First-principles data

Task: estimate the DFT-PBE result for ordered Sn0.8Ge0.2Se0.2Te0.8 (R3m, No. 160).
Answer: theoretical band gap Eg 0.2 eV

Task: estimate the DFT-PBE result for the (1 0 0) WGeSi surface (I4mm, No. 107) (6.5 Å slab).
Answer: workfunction 4.8 eV

Task: estimate the DFT (LDA) result for the (11-20) surface of GeSnSSe (R3m) (4.0 Å film) (remark: doubtful: it includes the strain energy of another functional's geometry).
Answer: surface formation energy 0.4 J m⁻²

Task: estimate the HSE06@PBE result for the (10-10) wurtzite AlP surface (P63mc, No. 186) (13.4 Å slab).
Answer: theoretical minimum vertical band gap 2.700 eV
In experiments on bulk AlP (F-43m), the smallest direct gap is 3.6 eV (298 K, at zone centre).

Q: What does RPBE give for an oxygen-on-nitrogen substitution (site 1 of 4) in HfTi2N3 (P-3m1, No. 164) (doped with 16.7% oxygen)?
A: The electronic density of states near the Fermi level (within about 0.4 eV) is 0.424 states/eV per atom.

Task: estimate the PBE+D3(BJ) result for the (11-20) Si2CGe surface (R3m, No. 160) (5.0 Å slab).
Answer: theoretical band gap Eg 0.0 eV

Q: What does DFT (LDA) give for a 2D form of SnPtS2Se2 (Pm, No. 6) (number of layers: 2)?
A: The harmonic mean of the directional hole effective masses is 0.440 m0.

Q: What does DFT-PBE give for the (100) surface of Pd2GeSi (Pmma) (4.9 Å film)?
A: The workfunction is 4.7 eV.